DFT results

When an O atom (bonded to 2 Ga and 1 Zn; 2.93 Å from the defect) at interstitial H (charge -1; as H on metal; nearest metals Ga at 1.6 Å, Zn at 3.1 Å, Zn at 3.2 Å, Ga at 3.2 Å and Zn at 3.3 Å) in a-InGaZnO4 (low density, 5.24 g/cc) is calculated with r2SCAN (remark: not checked against measurements; a learned potential made the glass; usually not the lowest form at this charge; without the cell's charged background, about 0.2 eV higher per unit of positive charge; with the core hole its sign may differ), the initial-state O 1s binding energy relative to the average for oxygen in the defect-free film is -0.19 eV and the initial-state oxygen 1s core-electron binding energy minus that of the same atom without the defect is -0.24 eV.